{"compound": "Ca1 Cr1 Mn1 P2", "space_group": "I-4m2", "system": "(100) plane strained biaxially by +1.5%", "method": "BLYP", "net magnetic moment μ [μB per atom]": 0.60}
{"compound": "Al1 Mn4 Nb1", "space_group": "F-43m", "method": "PBEsol", "net magnetic moment μ [μB per atom]": 0.38}
{"compound": "MnAuNi", "space_group": "I4mm", "method": "r2SCAN", "remark": "not the ground state", "net magnetic moment μ [μB per atom]": 1.51}
{"compound": "Mn2OsSi", "space_group": "Pmmm", "system": "+2.4% biaxial strain in the (100) plane, other dimensions held", "method": "PBEsol", "remark": "doubtful", "net magnetic moment μ [μB per atom]": 0.50}
{"compound": "B2 CoFe", "space_group": "Pm-3m", "system": "+2.4% biaxial strain in the (110) plane", "method": "r2SCAN", "net magnetic moment μ [μB per atom]": 2.42, "experiment": "unstrained CoFe (Pm-3m): saturation moment per atom = 2.4 μB (nearly complete atomic order)"}
{"compound": "Mn3 Pb1", "space_group": "Pm-3m", "method": "HSE06", "remark": "not the ground state", "net magnetic moment μ [μB per atom]": 3.38}
{"compound": "hexagonal MnCoGe", "system": "ε_[11-20] = +3%, uniaxial", "method": "r2SCAN", "net magnetic moment μ [μB per atom]": 1.45, "experiment": "unstrained MnCoGe (Ni2In type, P63/mmc): saturation moment per atom = 0.9 μB"}
{"compound": "Cd3Mn3Se4Te2", "space_group": "P3m1", "method": "HSE06", "remark": "not the ground state", "net magnetic moment μ [μB per atom]": 1.25}
{"compound": "KFePb2O6", "space_group": "R3", "method": "PBEsol+SOC", "remark": "not the ground state", "net magnetic moment μ [μB per atom]": 0.29}
{"compound": "Ag2 Co1 Se4 Sn1", "space_group": "I-4", "method": "LDA", "remark": "not the ground state", "net magnetic moment μ [μB per atom]": 0.32}
{"compound": "CoAg5", "space_group": "Cmmm", "method": "PBEsol", "remark": "not the ground state", "net magnetic moment μ [μB per atom]": 0.26}
{"compound": "Hg1 Ni2 Pt8 Zn1", "space_group": "I4/mmm", "method": "LDA", "net magnetic moment μ [μB per atom]": 0.21}
{"compound": "AlB2-type MnB2", "space_group": "P6/mmm", "method": "rev-vdW-DF2", "net magnetic moment μ [μB per atom]": 0.00, "experiment": "saturation moment per atom = 0.19 μB (per Mn atom, corrected for Mn3B4 impurity)"}
{"compound": "corundum V2O3", "system": "(10-10) plane strained biaxially by -2%", "method": "HSE06", "net magnetic moment μ [μB per atom]": 0.80}
{"compound": "VTe2", "space_group": "P-6m2", "system": "+2% biaxial strain in the (0001) plane, other dimensions held", "method": "LDA", "net magnetic moment μ [μB per atom]": 0.31}
{"compound": "Ca1 Fe1 O1 Te1", "space_group": "P21/m", "system": "constrained to the CaFeOSe lattice", "method": "PBEsol", "net magnetic moment μ [μB per atom]": 0.00}